## cubic BaCl2 [Fm-3m], +1.5% uniaxial strain along [001], other dimensions held
GLLB-SC results
remark: doubtful
average electron effective mass: 0.44 m0

## Pt3RuGe2Si2 [Pm]
GGA-PBEsol results
average distance from the Ru site to its 10 nearest neighbors: 2.644 Å

## TiTaVSi6 [P2], +2% uniaxial strain along [010]
r²SCAN results
average volume per atom: 14 Å³ per atom

## rhombohedral Sb [R-3m], +1% uniaxial strain along [11-20]
PET-MAD-S 1.6 (machine-learned potential) results
strain energy Es: 0.522 meV per atom
axial stress under uniaxial loading (tensile positive): 0.542 GPa

## indium aluminum antimonide (InAlSb2) [Cm, monoclinic], -2% uniaxial strain parallel to [001]
GGA-PBE results
directional harmonic mean hole mass ⟨1/mh*⟩⁻¹: 0.129 m0

## indium scandium nitride (InScN2) [P3m1, trigonal], with the lattice vectors of InAlN2
PW91 results
calculated minimum direct band gap: 1.914 eV

## hafnium titanium oxide (HfTi3O8) [Cmmm, orthorhombic], -0.75% (010) biaxial strain
GGA-PBE results
average volume per atom: 11 Å³ per atom

## tetragonal Bi2O9SrTa2, -3% (001) biaxial strain
r²SCAN results
directional harmonic mean hole mass ⟨1/mh*⟩⁻¹: 1.740 m0
mean in-plane normal stress in the tension-positive convention: -11.66 GPa